DFT results

Formula & Symmetry & System & Method & Remark & Result \\
\hline
PtPdNi2 & R3m & (11-20) surface, 5.3 Å film & DFT (r2SCAN) & - & surface energy 1.96 J/m2 \\
Cs$_2$RbAlCl$_6$ & Fm$\bar{3}$m, No. 225 & neutral rubidium interstitial, 30-atom simulation cell & N12 & doubtful: the moment doesn't fit the electron count, so bands are partly filled on this k-mesh & net spin moment of the cell 0.781 μB; largest spin moment on one atom 0.204 μB \\
Mg2Si & P-62m & (10-10) surface, 12.2 Å film & DFT (LDA) & doubtful: it includes the strain energy of another functional's geometry & surface energy 0.97 J/m2 \\
CrCoPt$_2$ & P4/mmm, No. 123 & copper atom occupying a cobalt lattice site, 1/8 substitution & DFT-PBEsol & doubtful & substitution energy -0.10 eV \\
MgY$_5$Sc$_4$ & P4/mmm, No. 123 & neutral vacancy on the yttrium sublattice (site 3 of 3), pure-element reservoirs, 40-atom supercell & BEEF-vdW & doubtful: it includes the strain energy of another functional's geometry & defect formation energy 1.82 eV \\
MnCoNi$_2$ & P4/mmm, No. 123 & - & PET-OMat-S (machine-learned potential) & - & energy of formation -0.05 eV/atom \\
K$_2$CdSnS$_4$(100) slab & I$\bar{4}$, No. 82 & thickness t = 7.2 Å & DFT-PBEsol & - & ionization energy 5.81 eV \\
Mo & Im-3m & Li substituting for Mo, 1 in 32 & HISS & doubtful & density of states within about 0.4 eV of the Fermi level 0.405 states/eV per atom \\